Task: estimate the PBEsol result for Mo2Co in Fm-3m (at 16 GPa).
Answer: D(E) averaged from about 0.2 eV below to about 0.2 eV above E_F 1.162 states/eV per atom

Task: estimate the PBE+D3(BJ) result for MoPtS4 in P-6m2 (ε_[11-20] = +1.6%, uniaxial).
Answer: D(E) averaged from about 0.2 eV below to about 0.2 eV above E_F 0.530 states/eV per atom, strain energy E_s 1.405 meV atom⁻¹ and stress along the uniaxial loading direction (positive for tension) 1.740 GPa

Task: estimate the LDA result for TiNb2TaC4 in P2/m ((100)-plane biaxial strain: -1.2%).
Answer: D(E) averaged from about 0.2 eV below to about 0.2 eV above E_F 0.342 states/eV per atom

Q: What does LDA give for MnCo in P-6m2?
A: The D(E) averaged from about 0.2 eV below to about 0.2 eV above E_F is 1.248 states/eV per atom and the average band velocity magnitude at E_F is 3.292 10⁵ m/s.

Task: estimate the PBEsol result for rock-salt SnAs in Fm-3m.
Answer: D(E) averaged from about 0.2 eV below to about 0.2 eV above E_F 0.329 states/eV per atom and average band velocity magnitude at E_F 14.54 10⁵ m/s

Task: estimate the LDA result for Sn5C4Ge in R3m (+1.5% biaxial strain in the (0001) plane).
Answer: D(E) averaged from about 0.2 eV below to about 0.2 eV above E_F 0.145 states/eV per atom

Q: What does PBE give for Ti4IrAg3 in P4/mmm?
A: The D(E) averaged from about 0.2 eV below to about 0.2 eV above E_F is 1.288 states/eV per atom.

Q: What does PBEsol give for PdPtTe2 in P-3m1 (ε_[1-100] = +1.2%, uniaxial)?
A: The D(E) averaged from about 0.2 eV below to about 0.2 eV above E_F is 0.509 states/eV per atom, the strain energy E_s is 0.517 meV atom⁻¹ and the stress along the uniaxial loading direction (positive for tension) is 0.692 GPa.